Calculated properties

With HSE06-D3(BJ)//r2SCAN+rVV10, we obtain for the reaction MoO2Cl2 → MoO2Cl* + Cl* (dissociative adsorption) on bare hexagonal La2O3(0001) (1.20 nm² surface cell) (remark: r2SCAN+rVV10 missed its lab check on barriers; a higher saddle may lie on the way; a lower path may exist; the saddle covers only a later part of the step; the saddle covers only part of the step) a reverse activation barrier, largest minimum-to-saddle rise of 1.03 eV.

Calculations on a threefold-coordinated Si atom with one dangling bond and three Si neighbours, near the interface between HfO$_2$ and Si(001) (0.7 Å into the Si from interface 2, the lower (001) face of Si against HfO2, total charge 0, reaction: Si• + H2O → Si-OH + H) with LC-ωPBE (remark: one path at one site in one model; the bonds that change differ from those named; the released atom ends up bonded, not free; only one step of a longer route, starting from an intermediate; not checked against measurements) yield an activation energy for the reverse reaction, E$_a$,r of 1.87 eV.

With HISS, we obtain for a Si dangling bond (backed by three Si) near the interface of Si2N2O on Si(001) (1.0 Å into the Si from interface 2, total charge 0, reaction: Si• + H2O → Si-OH + H) (remark: one path at one site in one model; the bonds that change differ from those named; the released atom ends up bonded, not free; not checked against measurements) an activation energy for the reverse reaction, E$_a$,r of 1.58 eV.

Calculations on a Si dangling bond (backed by three Si, a centre of the Pb family) near the interface of SiO$_2$/Si$_{0.75}$Ge$_{0.25}$(110) strained to Si (0.7 Å into the Si0.75Ge0.25 from interface 2, total charge -1, reaction: Si-H → H in one of that atom's back bonds) with r2SCAN (remark: one path at one site in one model; the end is hardly a minimum; a carrier stays in the bands, so the reacting atoms have another charge; the same calculation in HSE06 missed its lab check) yield an activation energy for the reverse reaction, E$_a$,r of 0.00 eV and a reaction energy of 1.92 eV.